With r2SCAN, we obtain for LaRhNiGa2 (I-4m2) a ρ$_0$ × λ (∥ c) of 8.500 10⁻¹⁶ Ω m².

With PBEsol+DMFT, we obtain for CrRh (P4/mmm) a maximum long-time d-shell magnetic moment in the paramagnetic phase of 0.770 μ_B, a max. d-shell μ$_{inst}$ of 2.263 μ_B and a quasiparticle mass enhancement of 1.684.

With optB88-vdW, we obtain for SnCN2 (P63/mmc) a DOS near E$_F$ (about ±0.2 eV) of 0.039 states/eV per atom.

With HISS, we obtain for ZnSnBi$_2$ (No. 122) a volume of 34 Å^3/atom.

Calculations on SrCaPt2Mg (Imm2) (on the lattice of SrCaPt2Ga) with PET-MAD-S 1.6 (machine-learned potential) yield a frequency of the lowest Γ-point optical mode (negative values denote imaginary frequencies) of 76.92 cm⁻¹.

With PBEsol, we obtain for LuYO$_3$ (No. 11) a Debye temperature from elastic constants of 326.2 K.

Calculations on BaPdZnIn (No. 160) with HSE06 yield a volume of 27 Å^3/atom.

Calculations on In$_3$AlSb$_2$As$_2$ (No. 5) with PBEsol (remark: doubtful: the gap is so narrow that the bands may be crossed or inverted) yield a computed band gap of 0.0 eV.